Relaxed structures from a DFT study of these cases:
- a 2-atom Mg cluster on bare C54-TiSi2(001)
- a single Mg adatom on bare C54-TiSi2(001)
- a 3-atom Mg cluster on bare C54-TiSi2(001)
- a 4-atom Mg cluster on bare C54-TiSi2(001)
- a 5-atom Mg cluster on bare C54-TiSi2(001)
- a 6-atom Mg cluster on bare C54-TiSi2(001)

They can include metastable forms and reference structures, such as a clean host or a free molecule. Learned potentials proposed many of the starting structures, and made any amorphous part.

A slab (MgSi64Ti32, net moment 0.8 μB), relaxed in r2SCAN+rVV10 with the first 48 atoms held:
97
Lattice="12.5473 0 0 -1.763 12.492 0 0 0 25" pbc="T T F"
Si 4.962 0.254 2
Ti 2.242 0.781 2
Si 12.07 1.307 2
Si 9.447 1.816 2
Ti 6.727 2.342 2
Si 4.008 2.869 2
Si 1.384 3.377 2
Ti 11.212 3.904 2
Si 8.493 4.43 2
Si 5.869 4.938 2
Ti 3.15 5.465 2
Si 0.43 5.992 2
Si 10.354 6.5 2
Ti 7.634 7.027 2
Si 4.915 7.553 2
Si 2.292 8.062 2
Ti -0.428 8.588 2
Si 9.4 9.115 2
Si 6.776 9.623 2
Ti 4.057 10.15 2
Si 1.338 10.676 2
Si -1.286 11.184 2
Ti 8.542 11.711 2
Si 5.822 12.238 2
Ti 0 0 4.127
Si 9.828 0.527 4.127
Si 7.204 1.035 4.127
Ti 4.485 1.562 4.127
Si 1.765 2.088 4.127
Si 11.689 2.596 4.127
Ti 8.97 3.123 4.127
Si 6.25 3.65 4.127
Si 3.627 4.158 4.127
Ti 0.907 4.684 4.127
Si 10.735 5.211 4.127
Si 8.111 5.719 4.127
Ti 5.392 6.246 4.127
Si 2.673 6.773 4.127
Si 0.049 7.281 4.127
Ti 9.877 7.807 4.127
Si 7.158 8.334 4.127
Si 4.534 8.842 4.127
Ti 1.814 9.369 4.127
Si -0.905 9.896 4.127
Si 9.019 10.404 4.127
Ti 6.299 10.93 4.127
Si 3.58 11.457 4.127
Si 0.956 11.965 4.127
Ti 6.283 0.011 6.231
Ti 2.687 3.111 6.231
Si 3.541 0.584 6.266
Si 0.898 1.08 6.26
Ti 10.758 1.562 6.341
Si 8.072 2.043 6.26
Si 5.429 2.539 6.266
Si -0.046 3.703 6.292
Si 9.869 4.197 6.257
Si 4.489 5.189 6.255
Si 1.859 5.671 6.307
Ti -0.877 6.244 6.251
Si 8.92 6.834 6.287
Si 6.294 7.331 6.279
Si 0.913 8.284 6.279
Si 10.834 8.781 6.287
Ti 8.083 9.371 6.251
Si 5.348 9.944 6.307
Si 2.718 10.426 6.255
Si 9.885 11.418 6.257
Si 7.252 11.912 6.292
Ti 7.172 4.689 6.361
Ti 3.603 7.808 6.359
Ti 0.034 10.926 6.361
Si 11.269 0.016 8.385
Ti 8.588 0.712 8.385
Si 5.806 1.224 8.436
Si 3.163 1.899 8.436
Ti 0.382 2.411 8.385
Si 7.736 3.144 8.388
Si 10.248 3.107 8.385
Ti 5.047 3.848 8.351
Ti 9.272 5.498 8.378
Si 3.994 6.214 8.422
Si 6.548 6.203 8.411
Ti 1.382 6.935 8.427
Ti 5.824 8.68 8.428
Si 0.659 9.412 8.411
Si 3.213 9.401 8.422
Ti 10.482 10.117 8.377
Ti 2.159 11.767 8.351
Si -0.53 12.471 8.388
Si 2.355 4.196 8.509
Si -0.554 5.079 8.506
Si 11.16 7.423 8.466
Si 8.594 8.192 8.466
Si 7.761 10.535 8.506
Si 4.852 11.418 8.509
Mg 3.602 7.808 10.547

A slab (MgSi64Ti32), relaxed in r2SCAN+rVV10 with the first 48 atoms held:
97
Lattice="12.5473 0 0 -1.763 12.492 0 0 0 25" pbc="T T F"
Si 4.962 0.254 2
Ti 2.242 0.781 2
Si 12.07 1.307 2
Si 9.447 1.816 2
Ti 6.727 2.342 2
Si 4.008 2.869 2
Si 1.384 3.377 2
Ti 11.212 3.904 2
Si 8.493 4.43 2
Si 5.869 4.938 2
Ti 3.15 5.465 2
Si 0.43 5.992 2
Si 10.354 6.5 2
Ti 7.634 7.027 2
Si 4.915 7.553 2
Si 2.292 8.062 2
Ti -0.428 8.588 2
Si 9.4 9.115 2
Si 6.776 9.623 2
Ti 4.057 10.15 2
Si 1.338 10.676 2
Si -1.286 11.184 2
Ti 8.542 11.711 2
Si 5.822 12.238 2
Ti 0 0 4.127
Si 9.828 0.527 4.127
Si 7.204 1.035 4.127
Ti 4.485 1.562 4.127
Si 1.765 2.088 4.127
Si 11.689 2.596 4.127
Ti 8.97 3.123 4.127
Si 6.25 3.65 4.127
Si 3.627 4.158 4.127
Ti 0.907 4.684 4.127
Si 10.735 5.211 4.127
Si 8.111 5.719 4.127
Ti 5.392 6.246 4.127
Si 2.673 6.773 4.127
Si 0.049 7.281 4.127
Ti 9.877 7.807 4.127
Si 7.158 8.334 4.127
Si 4.534 8.842 4.127
Ti 1.814 9.369 4.127
Si -0.905 9.896 4.127
Si 9.019 10.404 4.127
Ti 6.299 10.93 4.127
Si 3.58 11.457 4.127
Si 0.956 11.965 4.127
Ti 6.241 0.028 6.226
Si 7.997 2.141 6.249
Ti 2.704 3.107 6.238
Si 9.896 4.125 6.23
Si 6.295 7.339 6.229
Si 7.221 11.98 6.242
Si 3.512 0.572 6.287
Si 0.901 1.081 6.254
Ti 10.754 1.543 6.251
Si 5.4 2.587 6.284
Si -0.028 3.684 6.263
Si 4.43 5.175 6.272
Si 1.902 5.642 6.301
Ti -0.849 6.234 6.255
Si 9.052 6.715 6.262
Si 0.94 8.297 6.253
Si 5.342 9.993 6.285
Si 2.711 10.424 6.266
Ti 0.009 10.935 6.34
Si 9.845 11.448 6.302
Ti 7.136 4.737 6.364
Ti 3.661 7.783 6.358
Si 10.811 8.771 6.355
Ti 8.085 9.33 6.428
Ti 8.46 0.834 8.342
Si 10.158 2.839 8.332
Si 5.321 6.245 8.31
Ti 1.595 6.989 8.341
Si 7.734 6.977 8.263
Si 11.188 0.176 8.397
Si 5.77 1.244 8.409
Si 2.979 1.839 8.443
Ti 0.292 2.407 8.37
Si 7.667 3.299 8.372
Ti 4.815 3.766 8.435
Si -0.177 5.06 8.408
Ti 9.678 5.34 8.378
Ti 5.778 8.734 8.394
Si 3.086 9.301 8.377
Si 0.588 9.386 8.386
Ti 10.432 10.164 8.415
Si 7.388 10.941 8.442
Ti 2.136 11.728 8.382
Si -0.56 12.48 8.387
Si 2.222 4.275 8.503
Si 11.452 7.486 8.5
Si 4.848 11.365 8.455
Si 8.21 9.089 9.386
Mg 9.648 7.256 10.451

A slab (MgSi64Ti32, net moment 1 μB), relaxed in r2SCAN+rVV10 with the first 48 atoms held:
97
Lattice="12.5473 0 0 -1.763 12.492 0 0 0 25" pbc="T T F"
Si 4.962 0.254 2
Ti 2.242 0.781 2
Si 12.07 1.307 2
Si 9.447 1.816 2
Ti 6.727 2.342 2
Si 4.008 2.869 2
Si 1.384 3.377 2
Ti 11.212 3.904 2
Si 8.493 4.43 2
Si 5.869 4.938 2
Ti 3.15 5.465 2
Si 0.43 5.992 2
Si 10.354 6.5 2
Ti 7.634 7.027 2
Si 4.915 7.553 2
Si 2.292 8.062 2
Ti -0.428 8.588 2
Si 9.4 9.115 2
Si 6.776 9.623 2
Ti 4.057 10.15 2
Si 1.338 10.676 2
Si -1.286 11.184 2
Ti 8.542 11.711 2
Si 5.822 12.238 2
Ti 0 0 4.127
Si 9.828 0.527 4.127
Si 7.204 1.035 4.127
Ti 4.485 1.562 4.127
Si 1.765 2.088 4.127
Si 11.689 2.596 4.127
Ti 8.97 3.123 4.127
Si 6.25 3.65 4.127
Si 3.627 4.158 4.127
Ti 0.907 4.684 4.127
Si 10.735 5.211 4.127
Si 8.111 5.719 4.127
Ti 5.392 6.246 4.127
Si 2.673 6.773 4.127
Si 0.049 7.281 4.127
Ti 9.877 7.807 4.127
Si 7.158 8.334 4.127
Si 4.534 8.842 4.127
Ti 1.814 9.369 4.127
Si -0.905 9.896 4.127
Si 9.019 10.404 4.127
Ti 6.299 10.93 4.127
Si 3.58 11.457 4.127
Si 0.956 11.965 4.127
Ti 10.714 1.608 6.235
Si 7.99 2.147 6.234
Ti 2.684 3.138 6.225
Ti 7.175 4.678 6.232
Ti -0.861 6.233 6.214
Si 8.98 6.744 6.249
Si 0.909 8.293 6.248
Si 7.229 12.045 6.242
Si 3.502 0.582 6.269
Si 0.866 1.132 6.255
Si 5.421 2.545 6.269
Si -0.051 3.684 6.271
Si 9.932 4.141 6.273
Si 4.483 5.15 6.26
Si 1.869 5.664 6.261
Si 6.37 7.224 6.311
Si 10.804 8.789 6.333
Si 5.33 9.922 6.324
Si 2.765 10.431 6.333
Ti -0.018 10.947 6.334
Ti 4.503 12.482 6.311
Ti 3.638 7.786 6.379
Ti 8.085 9.41 6.431
Si 9.809 11.542 6.383
Ti 1.516 6.979 8.337
Si 6.738 10.938 8.266
Si 0.997 0.007 8.38
Ti 8.319 0.965 8.352
Si 3.036 1.904 8.409
Ti 0.378 2.465 8.431
Si 10.202 2.829 8.418
Ti 5.037 3.787 8.37
Si 2.308 4.39 8.419
Si -0.312 5.06 8.382
Ti 9.574 5.448 8.409
Si 4.209 6.228 8.4
Si 8.543 7.713 8.437
Ti 5.826 8.477 8.428
Si 0.498 9.317 8.42
Ti 10.507 10.176 8.423
Ti 1.79 11.688 8.364
Si 11.03 0.456 8.533
Si 5.43 1.146 8.477
Si 7.77 3.584 8.481
Si 6.804 5.882 8.466
Si 11.344 7.424 8.458
Si 2.952 9.307 8.495
Mg 4.472 11.288 9.385
Si 8.189 9.641 9.531

A slab (MgSi64Ti32), relaxed in RPBE with the first 48 atoms held:
97
Lattice="12.5473 0 0 -1.763 12.492 0 0 0 25" pbc="T T F"
Si 4.962 0.254 2
Ti 2.242 0.781 2
Si 12.07 1.307 2
Si 9.447 1.816 2
Ti 6.727 2.342 2
Si 4.008 2.869 2
Si 1.384 3.377 2
Ti 11.212 3.904 2
Si 8.493 4.43 2
Si 5.869 4.938 2
Ti 3.15 5.465 2
Si 0.43 5.992 2
Si 10.354 6.5 2
Ti 7.634 7.027 2
Si 4.915 7.553 2
Si 2.292 8.062 2
Ti -0.428 8.588 2
Si 9.4 9.115 2
Si 6.776 9.623 2
Ti 4.057 10.15 2
Si 1.338 10.676 2
Si -1.286 11.184 2
Ti 8.542 11.711 2
Si 5.822 12.238 2
Ti 0 0 4.127
Si 9.828 0.527 4.127
Si 7.204 1.035 4.127
Ti 4.485 1.562 4.127
Si 1.765 2.088 4.127
Si 11.689 2.596 4.127
Ti 8.97 3.123 4.127
Si 6.25 3.65 4.127
Si 3.627 4.158 4.127
Ti 0.907 4.684 4.127
Si 10.735 5.211 4.127
Si 8.111 5.719 4.127
Ti 5.392 6.246 4.127
Si 2.673 6.773 4.127
Si 0.049 7.281 4.127
Ti 9.877 7.807 4.127
Si 7.158 8.334 4.127
Si 4.534 8.842 4.127
Ti 1.814 9.369 4.127
Si -0.905 9.896 4.127
Si 9.019 10.404 4.127
Ti 6.299 10.93 4.127
Si 3.58 11.457 4.127
Si 0.956 11.965 4.127
Ti 6.282 0.011 6.269
Si 3.536 0.579 6.3
Si 0.908 1.067 6.301
Si 8.062 2.056 6.301
Si 5.433 2.544 6.3
Ti 2.687 3.112 6.269
Si -0.043 3.693 6.332
Si 9.883 4.184 6.299
Si 4.483 5.194 6.296
Si 1.855 5.673 6.348
Ti -0.876 6.243 6.289
Si 8.92 6.823 6.323
Si 6.303 7.314 6.321
Si 0.904 8.3 6.321
Si 10.833 8.791 6.323
Ti 8.082 9.372 6.289
Si 5.352 9.941 6.348
Si 2.724 10.421 6.296
Si 9.871 11.43 6.299
Si 7.249 11.922 6.332
Ti 10.758 1.562 6.352
Ti 7.175 4.688 6.375
Ti 3.603 7.808 6.394
Ti 0.032 10.927 6.375
Si 7.729 3.191 8.449
Ti 5.036 3.843 8.431
Ti 2.171 11.772 8.431
Si -0.522 12.424 8.449
Si 11.257 0.064 8.454
Ti 8.588 0.731 8.471
Si 5.812 1.232 8.494
Si 3.158 1.891 8.494
Ti 0.382 2.392 8.471
Si 10.26 3.059 8.454
Ti 9.3 5.495 8.463
Si 4.005 6.242 8.496
Si 6.578 6.161 8.483
Ti 1.378 6.949 8.499
Si 11.173 7.45 8.521
Si 8.581 8.165 8.521
Ti 5.828 8.666 8.499
Si 3.202 9.374 8.496
Si 0.629 9.454 8.483
Ti 10.454 10.12 8.462
Si 2.322 4.226 8.565
Si -0.52 5.052 8.557
Si 7.726 10.562 8.557
Si 4.885 11.389 8.565
Mg 3.602 7.808 10.699

A slab (MgSi64Ti32), relaxed in PBEsol with the first 48 atoms held:
97
Lattice="12.5473 0 0 -1.763 12.492 0 0 0 25" pbc="T T F"
Si 4.962 0.254 2
Ti 2.242 0.781 2
Si 12.07 1.307 2
Si 9.447 1.816 2
Ti 6.727 2.342 2
Si 4.008 2.869 2
Si 1.384 3.377 2
Ti 11.212 3.904 2
Si 8.493 4.43 2
Si 5.869 4.938 2
Ti 3.15 5.465 2
Si 0.43 5.992 2
Si 10.354 6.5 2
Ti 7.634 7.027 2
Si 4.915 7.553 2
Si 2.292 8.062 2
Ti -0.428 8.588 2
Si 9.4 9.115 2
Si 6.776 9.623 2
Ti 4.057 10.15 2
Si 1.338 10.676 2
Si -1.286 11.184 2
Ti 8.542 11.711 2
Si 5.822 12.238 2
Ti 0 0 4.127
Si 9.828 0.527 4.127
Si 7.204 1.035 4.127
Ti 4.485 1.562 4.127
Si 1.765 2.088 4.127
Si 11.689 2.596 4.127
Ti 8.97 3.123 4.127
Si 6.25 3.65 4.127
Si 3.627 4.158 4.127
Ti 0.907 4.684 4.127
Si 10.735 5.211 4.127
Si 8.111 5.719 4.127
Ti 5.392 6.246 4.127
Si 2.673 6.773 4.127
Si 0.049 7.281 4.127
Ti 9.877 7.807 4.127
Si 7.158 8.334 4.127
Si 4.534 8.842 4.127
Ti 1.814 9.369 4.127
Si -0.905 9.896 4.127
Si 9.019 10.404 4.127
Ti 6.299 10.93 4.127
Si 3.58 11.457 4.127
Si 0.956 11.965 4.127
Ti 6.28 0.015 6.229
Ti 2.689 3.108 6.229
Si 4.498 5.188 6.248
Si 2.708 10.428 6.248
Si 3.545 0.575 6.258
Si 0.895 1.072 6.254
Ti 10.758 1.561 6.32
Si 8.075 2.051 6.254
Si 5.425 2.549 6.259
Si -0.034 3.689 6.29
Si 9.869 4.191 6.251
Ti 7.176 4.689 6.341
Si 1.849 5.673 6.308
Ti -0.875 6.244 6.251
Si 8.929 6.819 6.279
Si 6.29 7.321 6.273
Ti 3.603 7.808 6.349
Si 0.916 8.294 6.273
Si 10.825 8.795 6.279
Ti 8.082 9.371 6.251
Si 5.357 9.942 6.308
Ti 0.03 10.926 6.341
Si 9.885 11.424 6.251
Si 7.241 11.926 6.29
Ti 5.016 3.845 8.349
Ti 2.191 11.77 8.348
Si 11.245 0.054 8.366
Ti 8.576 0.742 8.389
Si 5.804 1.244 8.409
Si 3.166 1.878 8.409
Ti 0.394 2.381 8.389
Si 10.272 3.068 8.366
Si 7.722 3.194 8.363
Ti 9.325 5.495 8.376
Si 3.981 6.23 8.397
Si 6.583 6.16 8.394
Ti 1.376 6.964 8.416
Si 11.171 7.471 8.431
Si 8.583 8.144 8.431
Ti 5.831 8.65 8.416
Si 3.226 9.385 8.397
Si 0.624 9.455 8.394
Ti 10.428 10.12 8.375
Si -0.516 12.42 8.363
Si 2.299 4.237 8.467
Si -0.48 5.032 8.453
Si 7.686 10.583 8.453
Si 4.908 11.378 8.467
Mg 3.602 7.808 10.537

A slab (Mg2Si64Ti32), relaxed in r2SCAN+rVV10 with the first 48 atoms held:
98
Lattice="12.5473 0 0 -1.763 12.492 0 0 0 25" pbc="T T F"
Si 4.962 0.254 2
Ti 2.242 0.781 2
Si 12.07 1.307 2
Si 9.447 1.816 2
Ti 6.727 2.342 2
Si 4.008 2.869 2
Si 1.384 3.377 2
Ti 11.212 3.904 2
Si 8.493 4.43 2
Si 5.869 4.938 2
Ti 3.15 5.465 2
Si 0.43 5.992 2
Si 10.354 6.5 2
Ti 7.634 7.027 2
Si 4.915 7.553 2
Si 2.292 8.062 2
Ti -0.428 8.588 2
Si 9.4 9.115 2
Si 6.776 9.623 2
Ti 4.057 10.15 2
Si 1.338 10.676 2
Si -1.286 11.184 2
Ti 8.542 11.711 2
Si 5.822 12.238 2
Ti 0 0 4.127
Si 9.828 0.527 4.127
Si 7.204 1.035 4.127
Ti 4.485 1.562 4.127
Si 1.765 2.088 4.127
Si 11.689 2.596 4.127
Ti 8.97 3.123 4.127
Si 6.25 3.65 4.127
Si 3.627 4.158 4.127
Ti 0.907 4.684 4.127
Si 10.735 5.211 4.127
Si 8.111 5.719 4.127
Ti 5.392 6.246 4.127
Si 2.673 6.773 4.127
Si 0.049 7.281 4.127
Ti 9.877 7.807 4.127
Si 7.158 8.334 4.127
Si 4.534 8.842 4.127
Ti 1.814 9.369 4.127
Si -0.905 9.896 4.127
Si 9.019 10.404 4.127
Ti 6.299 10.93 4.127
Si 3.58 11.457 4.127
Si 0.956 11.965 4.127
Ti 11.642 6.254 6.227
Ti 8.094 9.366 6.237
Ti 6.264 0 6.296
Si 3.53 0.544 6.26
Si 0.904 1.063 6.27
Ti 10.745 1.574 6.335
Si 8.059 2.074 6.267
Si 5.417 2.554 6.291
Ti 2.7 3.124 6.303
Si -0.049 3.722 6.271
Si 9.851 4.22 6.257
Ti 7.169 4.699 6.329
Si 4.482 5.176 6.271
Si 1.841 5.678 6.255
Si 8.924 6.832 6.286
Si 6.297 7.318 6.254
Si 0.897 8.323 6.262
Si 10.838 8.803 6.306
Si 5.357 9.936 6.272
Si 2.735 10.429 6.261
Ti 0.037 10.927 6.343
Si 9.892 11.405 6.266
Si 7.252 11.894 6.287
Ti 3.598 7.805 6.353
Ti 2.316 11.79 8.33
Si 11.335 0.046 8.368
Ti 8.723 0.78 8.37
Ti 0.215 2.367 8.358
Si 10.133 3.127 8.388
Si 7.632 3.157 8.4
Ti 4.941 3.814 8.369
Si 2.032 4.464 8.417
Si -0.501 5.052 8.434
Ti 9.34 5.555 8.391
Si 6.678 6.219 8.378
Si 4.17 6.29 8.406
Ti 1.439 6.998 8.356
Ti 5.766 8.623 8.379
Si 2.999 9.308 8.404
Si 5.158 11.208 8.42
Si -0.465 12.486 8.423
Si 11.285 7.409 8.452
Si 8.498 8.215 8.476
Si 0.45 9.388 8.463
Ti 10.436 10.112 8.453
Si 7.7 10.567 8.453
Si 6.132 1.057 8.678
Si 2.772 2.226 8.781
Mg 4.242 1.018 10.63
Mg 0.457 11.118 10.553

A slab (Mg2Si64Ti32, net moment 1.1 μB), relaxed in r2SCAN+rVV10 with the first 48 atoms held:
98
Lattice="12.5473 0 0 -1.763 12.492 0 0 0 25" pbc="T T F"
Si 4.962 0.254 2
Ti 2.242 0.781 2
Si 12.07 1.307 2
Si 9.447 1.816 2
Ti 6.727 2.342 2
Si 4.008 2.869 2
Si 1.384 3.377 2
Ti 11.212 3.904 2
Si 8.493 4.43 2
Si 5.869 4.938 2
Ti 3.15 5.465 2
Si 0.43 5.992 2
Si 10.354 6.5 2
Ti 7.634 7.027 2
Si 4.915 7.553 2
Si 2.292 8.062 2
Ti -0.428 8.588 2
Si 9.4 9.115 2
Si 6.776 9.623 2
Ti 4.057 10.15 2
Si 1.338 10.676 2
Si -1.286 11.184 2
Ti 8.542 11.711 2
Si 5.822 12.238 2
Ti 0 0 4.127
Si 9.828 0.527 4.127
Si 7.204 1.035 4.127
Ti 4.485 1.562 4.127
Si 1.765 2.088 4.127
Si 11.689 2.596 4.127
Ti 8.97 3.123 4.127
Si 6.25 3.65 4.127
Si 3.627 4.158 4.127
Ti 0.907 4.684 4.127
Si 10.735 5.211 4.127
Si 8.111 5.719 4.127
Ti 5.392 6.246 4.127
Si 2.673 6.773 4.127
Si 0.049 7.281 4.127
Ti 9.877 7.807 4.127
Si 7.158 8.334 4.127
Si 4.534 8.842 4.127
Ti 1.814 9.369 4.127
Si -0.905 9.896 4.127
Si 9.019 10.404 4.127
Ti 6.299 10.93 4.127
Si 3.58 11.457 4.127
Si 0.956 11.965 4.127
Ti 6.279 0.004 6.224
Si 0.895 1.079 6.245
Ti 2.674 3.101 6.214
Ti -0.869 6.248 6.244
Si 3.549 0.573 6.275
Ti 10.757 1.58 6.334
Si 8.055 2.067 6.262
Si 5.432 2.535 6.273
Si -0.062 3.713 6.28
Si 9.853 4.227 6.259
Si 4.469 5.171 6.272
Si 1.853 5.659 6.307
Si 8.906 6.831 6.304
Si 6.326 7.311 6.329
Si 0.935 8.273 6.266
Si 10.855 8.778 6.276
Ti 8.097 9.376 6.267
Si 5.363 9.929 6.291
Si 2.752 10.38 6.28
Ti 0.045 10.934 6.341
Si 9.891 11.437 6.256
Si 7.242 11.934 6.276
Ti 7.15 4.695 6.351
Ti 3.618 7.779 6.358
Ti 10.578 10.155 8.343
Si 1.298 0.015 8.377
Si 11.347 0.067 8.391
Ti 8.598 0.739 8.38
Si 5.856 1.194 8.444
Si 3.083 1.875 8.424
Ti 0.328 2.403 8.37
Si 10.215 3.115 8.372
Si 7.698 3.194 8.378
Ti 4.958 3.774 8.382
Ti 9.245 5.512 8.421
Ti 1.399 6.975 8.439
Ti 5.995 8.816 8.443
Si 0.702 9.442 8.369
Si 7.843 10.72 8.409
Ti 2.18 11.741 8.356
Si 2.226 4.192 8.466
Si -0.542 5.068 8.488
Si 3.798 6.044 8.499
Si 6.364 6.088 8.488
Si 11.175 7.423 8.46
Si 8.745 8.278 8.529
Si 3.22 9.286 8.461
Si 4.853 11.377 8.486
Mg 4.256 7.684 10.497
Mg 7.365 7.333 10.594

A slab (Mg2Si64Ti32), relaxed in r2SCAN+rVV10 with the first 48 atoms held:
98
Lattice="12.5473 0 0 -1.763 12.492 0 0 0 25" pbc="T T F"
Si 4.962 0.254 2
Ti 2.242 0.781 2
Si 12.07 1.307 2
Si 9.447 1.816 2
Ti 6.727 2.342 2
Si 4.008 2.869 2
Si 1.384 3.377 2
Ti 11.212 3.904 2
Si 8.493 4.43 2
Si 5.869 4.938 2
Ti 3.15 5.465 2
Si 0.43 5.992 2
Si 10.354 6.5 2
Ti 7.634 7.027 2
Si 4.915 7.553 2
Si 2.292 8.062 2
Ti -0.428 8.588 2
Si 9.4 9.115 2
Si 6.776 9.623 2
Ti 4.057 10.15 2
Si 1.338 10.676 2
Si -1.286 11.184 2
Ti 8.542 11.711 2
Si 5.822 12.238 2
Ti 0 0 4.127
Si 9.828 0.527 4.127
Si 7.204 1.035 4.127
Ti 4.485 1.562 4.127
Si 1.765 2.088 4.127
Si 11.689 2.596 4.127
Ti 8.97 3.123 4.127
Si 6.25 3.65 4.127
Si 3.627 4.158 4.127
Ti 0.907 4.684 4.127
Si 10.735 5.211 4.127
Si 8.111 5.719 4.127
Ti 5.392 6.246 4.127
Si 2.673 6.773 4.127
Si 0.049 7.281 4.127
Ti 9.877 7.807 4.127
Si 7.158 8.334 4.127
Si 4.534 8.842 4.127
Ti 1.814 9.369 4.127
Si -0.905 9.896 4.127
Si 9.019 10.404 4.127
Ti 6.299 10.93 4.127
Si 3.58 11.457 4.127
Si 0.956 11.965 4.127
Si 3.581 0.499 6.245
Si 8.055 2.057 6.25
Si 1.876 5.801 6.232
Si 0.839 8.389 6.24
Ti 8.073 9.383 6.228
Ti 0.022 10.925 6.233
Ti 4.522 12.489 6.222
Si 0.975 0.972 6.296
Si 5.411 2.552 6.34
Si -0.087 3.632 6.271
Si 9.911 4.192 6.326
Ti 7.142 4.699 6.343
Ti -0.872 6.219 6.331
Si 8.916 6.826 6.274
Si 6.266 7.372 6.255
Ti 3.569 7.847 6.262
Si 10.815 8.789 6.266
Si 5.345 9.935 6.273
Si 2.776 10.389 6.268
Si 9.875 11.397 6.258
Si 7.253 11.917 6.264
Ti 10.783 1.542 6.385
Ti 2.684 3.158 6.405
Si 4.411 5.277 6.378
Si 1.194 4.654 8.155
Ti 8.676 0.75 8.34
Si 3.151 1.49 8.442
Ti 0.399 2.218 8.403
Si 7.681 3.095 8.413
Ti 5.081 3.931 8.443
Ti 9.005 5.45 8.383
Si 6.477 6.269 8.392
Ti 1.166 7.213 8.378
Si 8.435 8.136 8.403
Ti 5.795 8.721 8.419
Si 3.009 9.112 8.412
Ti 10.424 10.036 8.368
Si 7.7 10.649 8.416
Si 5.09 11.32 8.389
Ti 2.408 11.704 8.394
Si 9.582 12.465 8.402
Si 5.941 1.2 8.46
Si 10.173 3.128 8.513
Si 3.967 6.676 8.513
Si 10.841 7.407 8.462
Si 0.59 9.842 8.493
Si -0.361 12.137 8.457
Si 2.67 3.378 9.528
Mg 11.706 5.163 9.649
Mg 2.362 5.784 10.524

A slab (Mg2Si64Ti32), relaxed in r2SCAN+rVV10 with the first 48 atoms held:
98
Lattice="12.5473 0 0 -1.763 12.492 0 0 0 25" pbc="T T F"
Si 4.962 0.254 2
Ti 2.242 0.781 2
Si 12.07 1.307 2
Si 9.447 1.816 2
Ti 6.727 2.342 2
Si 4.008 2.869 2
Si 1.384 3.377 2
Ti 11.212 3.904 2
Si 8.493 4.43 2
Si 5.869 4.938 2
Ti 3.15 5.465 2
Si 0.43 5.992 2
Si 10.354 6.5 2
Ti 7.634 7.027 2
Si 4.915 7.553 2
Si 2.292 8.062 2
Ti -0.428 8.588 2
Si 9.4 9.115 2
Si 6.776 9.623 2
Ti 4.057 10.15 2
Si 1.338 10.676 2
Si -1.286 11.184 2
Ti 8.542 11.711 2
Si 5.822 12.238 2
Ti 0 0 4.127
Si 9.828 0.527 4.127
Si 7.204 1.035 4.127
Ti 4.485 1.562 4.127
Si 1.765 2.088 4.127
Si 11.689 2.596 4.127
Ti 8.97 3.123 4.127
Si 6.25 3.65 4.127
Si 3.627 4.158 4.127
Ti 0.907 4.684 4.127
Si 10.735 5.211 4.127
Si 8.111 5.719 4.127
Ti 5.392 6.246 4.127
Si 2.673 6.773 4.127
Si 0.049 7.281 4.127
Ti 9.877 7.807 4.127
Si 7.158 8.334 4.127
Si 4.534 8.842 4.127
Ti 1.814 9.369 4.127
Si -0.905 9.896 4.127
Si 9.019 10.404 4.127
Ti 6.299 10.93 4.127
Si 3.58 11.457 4.127
Si 0.956 11.965 4.127
Ti 8.084 9.361 6.237
Si 2.732 10.442 6.241
Si 9.877 11.416 6.248
Ti 4.509 12.481 6.224
Si 3.529 0.566 6.274
Si 0.91 1.071 6.276
Ti 10.759 1.553 6.346
Si 8.052 2.044 6.258
Si 5.417 2.543 6.302
Ti 2.698 3.128 6.314
Si -0.044 3.713 6.304
Si 9.895 4.165 6.306
Ti 7.179 4.679 6.334
Si 4.486 5.197 6.263
Si 1.838 5.705 6.27
Ti 11.651 6.253 6.272
Si 8.941 6.808 6.294
Si 6.298 7.312 6.26
Ti 3.61 7.826 6.323
Si 0.898 8.321 6.254
Si 10.819 8.804 6.274
Si 5.356 9.947 6.288
Ti 0.023 10.939 6.331
Si 7.243 11.906 6.29
Si 11.237 0.006 8.355
Ti 8.541 0.695 8.385
Ti 0.258 2.336 8.379
Si 7.638 3.135 8.381
Ti 4.994 3.878 8.401
Si 2.214 4.516 8.393
Ti 9.363 5.506 8.403
Si 6.702 6.209 8.385
Si 4.188 6.343 8.378
Ti 1.513 7.071 8.38
Si 11.206 7.557 8.42
Ti 5.777 8.643 8.386
Si 3.107 9.342 8.361
Si 0.568 9.462 8.366
Ti 10.4 10.103 8.387
Si 4.887 11.292 8.44
Ti 2.18 11.738 8.369
Si -0.543 12.423 8.418
Si 5.843 1.146 8.453
Si 3.249 1.824 8.478
Si 10.112 2.969 8.486
Si 8.492 8.195 8.47
Si 7.684 10.544 8.459
Si -0.409 5.274 8.615
Mg 1.995 3.035 10.62
Mg 11.514 3.724 10.628
